Computed values

According to vdW-DF-cx, NaCd$_2$ [Fd$\bar{3}$m, No. 227] (remark: doubtful) has a density of states within about 0.2 eV of the Fermi energy of 0.330 states/eV per atom. According to PBEsol+SOC, α-Zr [P6$_3$/mmc, No. 194] has a density of states within about 0.2 eV of the Fermi energy of 1.020 states/eV per atom and a mean magnitude of the group velocity on the Fermi surface of 3.310 10⁵ m/s. At the PBE+D3 level, MgHgZnTe$_3$ [P3m1, No. 156] (-4.5% biaxial strain in the (0001) plane) shows an energy relative to the unstrained structure of 29.87 meV/atom and a ⟨σ$_∥$⟩ (tension positive) of -3.479 GPa. According to r²SCAN+rVV10, GeBiSb$_3$Te$_7$ [P3m1, No. 156] has a calculated band gap E$_g$ of 0.44 eV. According to GGA-PBEsol, Sc$_3$GaAl$_2$N$_6$ [Amm2, No. 38] (+2.4% biaxial strain in the (100) plane) has an average electron effective mass of 0.33 mₑ. At the GLLB-SC level, beta-tridymite SiO2 [P63/mmc] (+0.8% biaxial strain in the (10-10) plane) (remark: doubtful) shows a harmonic mean of the directional hole effective masses of 1.644 mₑ. According to MACE-MPA-0 (machine-learned potential), ordered In$_{0.5}$Sc$_{0.5}$N [P3m1, No. 156] has a V/N of 15.2 Å³/atom. According to MACE-MPA-0 (machine-learned potential), ZnCuO$_2$ [P4/mmm, No. 123] has an elastic stiffness coefficient c$_{44}$ of 65.17 GPa, a Poisson's ratio (Voigt–Reuss–Hill average) of 0.400, a polycrystalline longitudinal sound velocity of 5.857 km/s, a shear sound speed (polycrystalline) of 2.391 km/s and an elastic Debye temperature θ$_D$ of 375.7 K.